Relaxed structures from a DFT study of Hf on Si's site near the interface of orthorhombic Hf0.5Zr0.5O2(100) on amorphous SiO2

They can include metastable forms and reference structures, such as a clean host or a free molecule. Learned potentials proposed many of the starting structures, and made any amorphous part.

A periodic cell (Hf51O348Si73Zr50), relaxed in HSE06:
522
Lattice="11.3553 11.343 0 -11.2586 11.343 0 0 0 25.8547" pbc="T T T"
O -1.619 19.351 0.042
O 0.438 6.78 0.093
O 4.49 7.79 0.08
O -0.222 10.28 0.083
O -0.049 21.595 0.054
O -6.334 7.652 0.238
O -4.487 12.414 0.164
O 6.787 12.379 0.193
O 2.926 17.361 0.162
O 2.76 5.943 0.291
O -4.012 8.848 0.251
O 9.342 13.224 0.288
O -1.917 13.256 0.263
O 0.371 18.15 0.328
O 7.042 8.729 0.36
O -8.848 10.937 0.371
O 4.932 15.484 0.427
O 2.531 11.004 0.478
O -6.369 15.531 0.465
Zr 2.434 13.156 0.902
Zr -2.246 4.113 0.978
Hf 1.035 4.928 0.958
Zr -8.834 13.178 0.954
Zr -2.14 15.468 0.954
Hf 1.138 16.33 0.957
Zr 0.091 8.581 1.089
Hf -7.737 9.313 1.065
Zr 0.022 19.945 1.222
Zr 4.576 5.921 1.274
Zr -4.441 10.705 1.275
Zr 6.852 10.688 1.317
Zr 4.699 17.201 1.301
Hf -3.054 7.392 1.397
Hf 3.602 9.559 1.418
Hf -0.725 11.933 1.369
Hf 10.519 11.955 1.436
Hf -5.337 14.145 1.376
Hf 5.921 14.117 1.381
Hf -3.055 18.731 1.432
O 8.799 10.718 1.718
O -2.5 10.755 1.754
O 4.283 12.925 1.829
O -7.005 12.965 1.78
O -0.349 15.074 1.846
O -0.441 3.653 1.853
O -4.711 6.204 1.882
O 1.942 8.44 1.927
O -4.742 17.595 1.865
O 1.905 19.824 1.888
O 2.013 3.441 2.442
O -5.954 10.095 2.409
O -3.549 14.676 2.427
O 7.72 14.668 2.448
O 0.942 1.099 2.458
O -1.339 7.922 2.507
O 5.35 10.132 2.505
O 1 12.437 2.488
O 2.054 14.764 2.453
O -2.414 5.611 2.584
O -2.414 16.975 2.603
O -1.357 19.279 2.585
O -7.149 7.933 2.656
O 4.215 7.943 2.73
O -0.224 10.214 2.664
O -4.763 12.375 2.735
O 3.257 16.946 2.659
O -0.23 21.589 2.699
O 3.332 5.61 2.766
O 6.547 12.371 2.761
O 0.727 6.133 2.87
O 0.751 17.513 2.937
O -3.785 8.671 2.96
O 7.499 8.71 2.999
O -8.274 10.75 3.02
O 5.335 15.379 3.019
O -1.519 1.602 3.116
O 3.047 10.717 3.095
O -1.443 12.973 3.097
O -5.923 15.296 3.075
Zr 0.265 2.85 3.624
Zr -6.637 11.859 3.607
Zr 0.302 14.19 3.61
Zr 2.472 18.684 3.613
Zr -4.253 5.124 3.659
Zr 2.456 7.321 3.661
Zr -2 9.698 3.667
Zr 9.281 9.7 3.748
Zr 4.706 11.917 3.699
Zr -4.222 16.446 3.665
Hf -0.982 6.315 3.99
Hf -5.639 8.597 3.954
Hf 5.696 8.585 4.041
Hf -10.032 10.886 3.979
Hf 1.228 10.902 4.013
Hf -3.271 13.15 4.006
Hf 8.018 13.166 4.035
Hf 3.457 15.435 4.015
Hf -0.958 17.647 4.027
Hf 3.456 4.059 4.052
O -0.946 4.254 4.517
O -5.471 6.541 4.472
O 5.87 6.54 4.522
O 1.288 8.8 4.519
O -3.174 11.094 4.517
O 8.102 11.11 4.545
O -7.746 13.317 4.468
O 3.559 13.35 4.49
O -0.908 15.598 4.524
O 1.31 20.149 4.507
O 0.52 1.283 5.023
O -1.71 8.102 5.027
O -6.227 10.349 5.019
O 5.074 10.353 5.073
O 0.564 12.64 5.051
O -3.933 14.905 5.064
O 7.357 14.912 5.069
O 2.803 17.174 5.118
O -1.681 19.446 5.072
O 1.698 3.543 5.241
O -2.814 5.837 5.206
O 2.76 5.81 5.159
O 1.734 14.902 5.243
O -2.772 17.171 5.241
O -7.344 8.088 5.257
O 3.969 8.073 5.305
O -0.56 10.386 5.259
O -5.043 12.636 5.335
O 6.224 12.648 5.331
O -0.532 21.725 5.278
O 0.212 6.537 5.686
O -4.332 8.825 5.66
O 6.99 8.84 5.714
O -8.823 11.09 5.712
O 2.483 11.106 5.73
O -6.552 15.61 5.733
O 4.738 15.621 5.712
O 0.24 17.887 5.718
O -2.071 13.374 5.756
O 9.234 13.381 5.759
Zr -2.19 4.099 6.295
Zr 4.583 6.339 6.32
Zr 0.088 8.63 6.263
Zr -4.432 10.887 6.269
Zr 6.862 10.905 6.316
Zr -8.939 13.136 6.288
Zr 2.357 13.157 6.303
Zr -2.141 15.429 6.302
Zr 4.627 17.697 6.278
Zr 0.136 19.98 6.276
Hf -3.173 7.435 6.575
Hf -7.64 9.686 6.606
Hf 3.65 9.692 6.635
Hf -0.886 11.983 6.618
Hf 10.423 11.981 6.613
Hf -3.119 18.766 6.615
Hf 1.372 5.137 6.665
Hf -5.375 14.217 6.668
Hf 5.903 14.247 6.671
Hf 1.414 16.489 6.659
O -4.871 6.251 7.1
O 1.926 8.578 7.147
O -4.823 17.599 7.139
O 1.981 19.923 7.134
O -0.357 3.996 7.169
O -2.619 10.849 7.174
O 8.685 10.857 7.191
O -7.112 13.103 7.187
O 4.188 13.108 7.203
O -0.307 15.34 7.181
O 0.831 1.142 7.584
O -1.406 7.966 7.626
O -5.886 10.251 7.642
O 0.879 12.487 7.608
O 3.153 5.666 7.714
O 5.414 10.248 7.675
O -3.62 14.791 7.727
O 7.68 14.795 7.717
O 3.198 17.019 7.688
O -1.353 19.31 7.652
O -2.526 5.705 7.831
O -0.267 10.226 7.825
O -0.216 21.57 7.825
O 1.994 3.404 7.941
O -7.027 7.996 7.859
O 4.272 7.995 7.892
O 2.039 14.751 7.945
O -2.476 17.044 7.859
O -4.726 12.52 7.983
O 6.578 12.517 7.975
O 0.761 6.29 8.331
O -3.775 8.584 8.311
O 7.534 8.586 8.344
O 0.813 17.63 8.341
O -1.525 1.773 8.421
O -8.224 10.841 8.361
O 3.076 10.842 8.383
O -1.477 13.117 8.422
O -6 15.317 8.423
O 5.297 15.326 8.415
Zr 0.186 2.896 8.947
Zr -4.36 5.241 8.904
Zr 2.504 7.446 8.893
Zr -2.079 9.75 8.881
Zr 9.237 9.747 8.889
Zr -4.31 16.573 8.928
Zr 2.558 18.79 8.876
Zr -6.503 11.996 8.955
Zr 4.801 11.997 8.971
Zr 0.231 14.239 8.957
Hf -10.071 10.829 9.14
Hf -1.091 6.434 9.174
Hf 1.223 10.836 9.152
Hf -1.037 17.774 9.193
Hf -5.592 8.724 9.277
Hf 5.714 8.719 9.303
Hf 7.991 13.287 9.347
Hf 3.435 4.051 9.352
Hf -3.316 13.284 9.357
Hf 3.475 15.398 9.352
O -5.598 6.631 9.673
O 5.715 6.626 9.698
O 1.222 8.786 9.662
O 1.268 20.122 9.653
O -0.986 4.373 9.819
O -0.927 15.714 9.844
O -2.992 11.294 9.968
O 8.321 11.296 9.984
O -7.704 13.326 9.993
O 3.599 13.33 10.006
O 0.667 1.229 10.079
O 0.693 12.572 10.111
O -1.694 8.172 10.224
O -6.123 10.486 10.235
O -1.647 19.515 10.239
O 2.737 5.842 10.261
O 5.174 10.485 10.255
O 2.784 17.187 10.252
O -2.887 5.993 10.391
O -0.583 10.392 10.365
O -3.942 15.064 10.422
O 7.358 15.068 10.398
O -2.831 17.329 10.414
O -0.529 21.738 10.358
O -7.408 8.223 10.535
O 1.617 3.556 10.625
O 3.901 8.217 10.56
O -5.048 12.814 10.635
O 6.254 12.813 10.621
O 1.664 14.9 10.632
O -4.269 8.982 10.928
O 0.015 6.573 11.005
O 7.029 8.979 10.957
O -6.584 15.669 11.047
O 4.72 15.679 11.039
O 0.069 17.914 11.019
O -2.143 2.234 11.136
O -9.029 10.858 11.108
O 2.276 10.862 11.125
O -2.082 13.573 11.143
Zr 0.132 8.681 11.448
Zr 4.505 17.777 11.434
Zr 0.184 20.028 11.445
Zr -2.265 4.3 11.485
Zr 4.463 6.421 11.453
Zr -9.073 12.903 11.502
Zr 2.23 12.908 11.518
Zr -2.206 15.636 11.507
Zr -4.561 10.983 11.68
Zr 6.739 10.983 11.689
Hf -1.264 11.772 11.667
Hf 10.017 11.765 11.655
Hf 1.234 5.279 11.844
Hf -3.068 7.585 11.826
Hf -3.019 18.918 11.842
Hf 1.283 16.62 11.86
O -4.921 6.43 12.136
Hf -5.348 14.407 12.111
Hf 5.95 14.408 12.091
O 6.389 6.401 12.161
O 1.82 8.258 12.29
Hf -7.956 9.529 12.323
Hf 3.353 9.518 12.321
O 1.872 19.612 12.292
O -0.444 4.009 12.495
O -0.394 15.345 12.548
O 0.272 1.493 12.56
O -2.846 11.148 12.589
O 8.451 11.147 12.603
O 0.328 12.844 12.608
O 3.007 5.824 12.83
O 3.057 17.19 12.825
O -1.419 8.214 12.883
O -0.338 10.353 12.948
O -1.359 19.544 12.881
O -0.298 21.692 12.934
O -2.537 5.83 12.983
O -7.796 12.333 12.964
O 3.507 12.351 12.979
O -2.477 17.167 13.001
O -6.133 10.412 13.081
O 5.165 10.417 13.091
O -5.18 12.631 13.137
O 6.121 12.634 13.125
O -6.694 7.782 13.164
O 4.622 7.761 13.184
O -3.807 15.176 13.236
O 7.484 15.187 13.205
O 1.876 3.276 13.273
O 1.947 14.643 13.274
Si 0.263 2.871 13.379
Si 0.341 14.22 13.431
O -4.015 8.327 13.519
O 7.296 8.305 13.536
Si -5.203 7.288 13.551
Si 6.111 7.262 13.573
O -6.743 14.765 13.561
O 4.581 14.785 13.556
O 0.798 5.858 13.762
Si -6.47 11.865 13.781
Si 4.835 11.874 13.784
O 0.858 17.215 13.777
Si -0.971 9.305 14.024
Si -0.921 20.643 14.015
Si -3.524 5.188 14.123
O -8.599 9.884 14.189
O 2.708 9.865 14.187
Si -3.447 16.521 14.152
Si 2.272 6.124 14.317
Si 2.333 17.498 14.32
Si 3.152 3.507 14.377
Si 3.222 14.883 14.377
O -4.845 6.062 14.587
O -4.774 17.388 14.617
O -0.352 2.635 14.802
O 0.304 8.736 14.817
O 0.354 20.09 14.819
O -0.166 13.992 14.897
O -2.09 9.64 15.144
O 9.202 9.614 15.119
O 2.88 4.885 15.167
O 2.529 7.439 15.188
Si 1.874 8.925 15.181
O 2.96 16.264 15.164
O 2.58 18.812 15.2
Si 1.919 20.298 15.191
O -6.504 12.017 15.408
O 4.812 12.039 15.409
O -2.678 5 15.478
O -8.403 13.69 15.468
O 2.926 13.734 15.481
O -2.577 16.348 15.498
O -10.939 11.617 15.956
Si -0.286 1.748 16.148
O 0.428 11.625 16.094
Si -0.182 13.102 16.244
O -1.843 7.369 16.413
Si -7.169 13.171 16.366
Si 4.166 13.205 16.365
O -6.214 14.488 16.53
O 5.14 14.509 16.526
O -1.783 18.712 16.475
Si -2.101 8.959 16.631
O -1.747 12.935 16.601
O 9.534 12.914 16.606
Si -2.07 20.308 16.616
Si -1.936 5.786 16.694
O 1.795 9.51 16.707
Si -1.877 17.124 16.749
O 1.815 20.913 16.709
O -0.531 5.028 16.951
O -0.483 16.362 17.078
Si 0.565 21.844 17.148
O 0.542 2.646 17.202
Si 0.57 10.436 17.21
O -3.782 14.406 17.316
O -3.515 9.184 17.442
O 7.756 9.218 17.382
O -0.841 9.632 17.417
O 0.579 13.98 17.366
O 7.562 14.434 17.366
O -0.832 21.029 17.392
Si -5.239 14.918 17.744
Si 6.096 14.952 17.752
O -7.601 12.749 17.875
O 3.721 12.783 17.87
Si -2.575 13.511 17.857
Si 8.772 13.532 17.883
Si -0.198 3.837 18.005
O -2.66 5.594 18.111
Si -0.206 15.164 18.149
O -5.194 16.494 18.128
O 6.157 16.532 18.13
O -2.658 16.912 18.131
O -10.516 11.366 18.494
O 0.921 11.15 18.616
O -1.512 3.127 18.668
O -3.179 12.273 18.678
O 8.178 12.32 18.746
O -1.557 14.441 18.714
Si 7.047 8.97 18.846
Si -4.243 8.936 18.901
Si -3.963 5.835 19
O -5.718 14.098 19.049
O 5.591 14.139 19.049
Si -3.977 17.181 18.986
O 0.77 4.397 19.137
O 7.231 7.418 19.176
O -5.862 9.044 19.176
O 5.443 9.178 19.166
O -3.98 7.405 19.293
Si -7.029 13.205 19.343
Si 4.282 13.243 19.338
O 0.665 15.682 19.376
O 1.296 6.965 19.727
O 1.28 18.248 19.694
O -3.58 9.992 19.931
O 7.814 9.952 19.875
Si -2.823 11.412 19.991
Si 8.5 11.4 20.025
O 0.624 20.733 20.034
Si 0.359 22.305 19.986
Si 0.306 10.913 20.092
O -1.261 11.159 20.07
O -6.584 11.889 20.137
O 4.734 11.934 20.139
O 10.07 11.243 20.2
Si 1.116 5.449 20.272
O -3.851 5.083 20.416
O -8.231 8.689 20.415
O -7.981 14.026 20.381
O 3.324 14.057 20.374
O -3.865 16.497 20.438
Si 1.181 16.792 20.393
O 3.115 8.696 20.538
O 0.575 9.382 20.464
Si -6.628 8.782 20.605
Si 4.727 8.877 20.612
Si 1.579 19.58 20.566
Si 1.593 8.193 20.747
O 2.663 16.475 20.916
O 2.496 5.065 20.983
O -10.231 11.774 21.134
O 0.94 11.905 21.176
O 5.117 15.727 21.226
O -6.261 15.801 21.182
O 5.386 7.567 21.29
O 7.968 12.173 21.313
O -3.236 12.291 21.259
Si 3.515 3.921 21.436
O -0.04 5.482 21.419
O -6.103 7.45 21.362
Si 3.599 15.286 21.429
O -6.267 9.936 21.684
O 5.047 10.022 21.716
Si -6.576 11.507 21.713
Si 4.689 11.585 21.721
Si -4.758 16.02 21.695
Si 6.628 15.975 21.692
O 0.222 16.885 21.698
O 1.075 19.317 22.087
O -4.133 14.639 22.229
O 7.284 14.611 22.234
O 1.171 7.682 22.259
O 3.251 11.829 22.342
O -7.985 11.776 22.397
Si -4.028 13.047 22.412
Si 7.25 13.022 22.444
O -5.489 12.376 22.526
Si -9.559 11.994 22.571
Si 1.679 12.053 22.595
O 5.735 12.483 22.562
Si 0.305 6.332 22.748
O -4.795 5.778 22.837
Si 5.439 7.112 22.843
Si 0.487 18.002 22.848
Si -5.828 7.028 22.903
O -4.845 17.151 22.86
O 3.385 3.64 23.032
O 3.385 15.052 23.02
O 1.386 2.128 23.158
O 1.409 13.524 23.197
O 3.952 6.909 23.395
O -1.034 6.626 23.606
O 1.39 5.712 23.742
O -10.076 10.921 23.681
O 1.224 10.931 23.652
O 4.153 18.03 23.666
O -0.867 18.15 23.711
O -5.121 8.225 23.757
O 6.09 8.262 23.819
O -3.173 12.82 23.77
O 8.094 12.756 23.802
O 1.665 17.614 23.864
Si 2.493 2.85 24.139
Si 2.547 14.225 24.14
Hf 2.437 7.157 24.636
Si 2.892 18.307 24.675
O -7.953 13.086 24.973
O 3.404 13.148 24.964
Si -1.162 6.402 25.225
O 1.754 9.003 25.223
O 2.748 19.833 25.175
Si -5.401 8.681 25.265
Si 5.692 8.716 25.299
Si 1.254 10.743 25.264
Si -10.161 11.094 25.27
Si 7.957 13.236 25.31
Si -3.309 13.27 25.288
Si -1.086 17.812 25.297
O 1.847 3.541 25.515
O 1.882 14.929 25.499
O -0.582 16.17 25.541
O -0.676 4.796 25.593
O -6.072 10.103 25.65
O 7.457 14.729 25.676
O -3.818 14.761 25.666
O 0.586 1.212 25.792
O -2.712 5.879 25.814
O -1.585 7.923 25.846
O 5.147 10.171 25.758
O 0.735 12.39 25.781
O -2.624 17.247 25.849
